First-principles data

Crystal & System & Theory & Remark & Lower bound for the base-10 logarithm of the ratio of uptake rates on clean, unterminated Si versus SiOCH at 500 °C & Lower bound for the base-10 logarithm of the ratio of uptake rates on clean, unterminated Si versus SiOCH at 600 °C & High end of the range of log10(rate of uptake on adsorbate-free Si / rate on SiOCH) at 500 °C & High end of the range of log10(rate of uptake on adsorbate-free Si / rate on SiOCH) at 600 °C \\
\hline
bare Si(100), with buckled dimers (p(2×2)) versus methylated amorphous SiO2 (a model of SiOCH), with 2.8 Si-CH3 and 1.4 OH per nm² & initial uptake of Si2H6 with no inhibitor, precursor at 10 Pa & transition-state theory on rev-vdW-DF2//r2SCAN+rVV10 (no better than guessing on published processes) & this method missed its lab check on sticking probabilities; first steps on ideal surfaces, not a film's selectivity; one patch of a glass that a learned potential made; the limits are for a further step that takes 1 s or no time; the slab may have a lower form; this approach missed its lab check on selectivity & 7.5 & 6.8 & 9.6 & 8.4 \\